* Ga2Al3As5, (100) film, about 8 Å thick ({110} on the underlying cubic axes), with Sb for the outermost As: r2SCAN meta-GGA ionization energy 4.83 eV